Crystal & Symmetry & Case & Functional & Remark & Result \\
\hline
CaMnSb2 & P4/nmm & (001) surface, ending in 2 Sb over Ca and, on the other side, ending in Ca over Sb & r2SCAN+rVV10 & - & mean surface energy 1.07 J/m²; mean tensile surface stress averaged over directions 0.9 N/m \\
ordered Y$_3$SiTe$_{0.5}$Se$_{1.5}$ (001) & C2/m & outermost layer Te, subsurface Y & r2SCAN+rVV10 & - & work function 4.33 eV \\
Sr$_2$ZrO$_4$ & Pbam & zirconium self-interstitial & HSE06 & further charges may be stable & transition level above valence band (+1/0) 4.28 eV; transition level below conduction band (+1/0) 0.83 eV \\
rock-salt lead telluride & Fm$\bar{3}$m & fluorine on the tellurium site, in the growth that favours it most & r2SCAN+rVV10 with HSE06 band edges & - & formation energy with Fermi level in mid gap 1.01 eV \\
hafnium silicate (HfSiO$_4$) & I4$_1$/amd & complex of a silicon monovacancy and an interstitial hydrogen atom & PBE0 & the host may rearrange around v_Si–H_i(+1); the host may rearrange around v_Si–H_i(0) & transition level above valence band (+1/0) 2.52 eV \\
TiTa$_2$O$_6$ (010) & P$\bar{1}$ & outermost layer Ta, subsurface Ti$_2$O$_6$ & r2SCAN & - & tensile surface stress averaged over directions 1.1 N/m \\
Y$_2$CdGe$_2$ (110) & P4/mbm & outermost layer Y, subsurface 2 Cd and, on the other side, outermost layer Ge, subsurface Y$_2$Ge$_2$ & r2SCAN & - & mean surface energy 1.22 J/m²; mean tensile surface stress averaged over directions 1.4 N/m \\
MgV$_{1.5}$Al$_{0.5}$O$_4$ & I4$_1$/a & random-alloy phase & r2SCAN+U & - & mean sizes of spin moments in atomic spheres (V) 1.51 μB \\